At the PBE level, Ge1 Pd1 Pt1 Si1 (Pm, no. 6) (superlattice, 1/1 stacking) shows a DOS near E$_{F}$ (about ±0.4 eV) of 0.281 states/eV per atom.
At the PBEsol level, elemental tantalum (Im$\bar{3}$m, no. 229) shows a DOS near E$_{F}$ (about ±0.4 eV) of 1.274 states/eV per atom, a ħω_p (directional average) of 9.089 eV and a direction-averaged resistivity scaling figure of merit (ρ$_{0λ}$) of 4.135 10⁻¹⁶ Ω m². In the lab, it shows a plasma energy of 6.2 eV.
According to PBEsol, C1 N1 Ta2 (P$\bar{6}$2m, no. 189) (superlattice, 1/1 stacking) has a DOS near E$_{F}$ (about ±0.4 eV) of 0.341 states/eV per atom.
According to PBE, PdPtTe2 (P21/m) has a DOS near E$_{F}$ (about ±0.4 eV) of 0.487 states/eV per atom.
At the PW91 level, Hf1 O1 S1 Zr1 (P$\bar{6}$m2, no. 187) (superlattice, 2/2 stacking) shows a DOS near E$_{F}$ (about ±0.4 eV) of 0.146 states/eV per atom.
According to PBEsol, As1 Mo1 P2 Sb1 W1 (Cm, no. 8) (superlattice, 1/1 stacking) has a DOS near E$_{F}$ (about ±0.4 eV) of 0.412 states/eV per atom.
According to r²SCAN, Ga1 La1 Pd2 Sb1 (P4/nmm, no. 129) (superlattice, 1/1 stacking) has a DOS near E$_{F}$ (about ±0.4 eV) of 0.463 states/eV per atom.
According to PBE+D3(BJ), NbWSe2S2 (P3m1) (4 + 4 superlattice) (remark: doubtful) has a DOS near E$_{F}$ (about ±0.4 eV) of 0.396 states/eV per atom.
According to LDA, Ta3Nb3C2N4 (Pmm2) (1 + 1 superlattice) has a DOS near E$_{F}$ (about ±0.4 eV) of 0.373 states/eV per atom.
According to PBEsol, Hf1 N2 Zr1 (P$\bar{6}$m2, no. 187) has a DOS near E$_{F}$ (about ±0.4 eV) of 0.257 states/eV per atom.
According to PBEsol, Ba1 O3 Ta1 (Pm$\bar{3}$m, no. 221) (remark: doubtful) has a DOS near E$_{F}$ (about ±0.4 eV) of 0.229 states/eV per atom.
According to SCAN, Ba1 P2 (P6/mmm, no. 191) has a DOS near E$_{F}$ (about ±0.4 eV) of 0.417 states/eV per atom.
According to LDA, FeCoPt4Ni2 (Pmmm) (1 + 1 superlattice) has a DOS near E$_{F}$ (about ±0.4 eV) of 1.273 states/eV per atom, a spin polarisation near the Fermi level of -19.79 % and a largest single-site spin moment (m$_{max}$) of 2.816 μ_B.
At the PBEsol level, Al1 Ga1 In1 N2 Sb1 (Cm, no. 8) (superlattice, 2/2 stacking) (remark: doubtful: the k-mesh, or the interpolation on it, may be too coarse) shows a DOS near E$_{F}$ (about ±0.4 eV) of 0.171 states/eV per atom.
According to PBE, Al1 Co2 W1 (P4/mmm, no. 123) has a DOS near E$_{F}$ (about ±0.4 eV) of 1.043 states/eV per atom.
At the PBE level, Ag1 Au1 (P3m1, no. 156) (superlattice, 4/4 stacking) (remark: doubtful) shows a DOS near E$_{F}$ (about ±0.4 eV) of 0.280 states/eV per atom.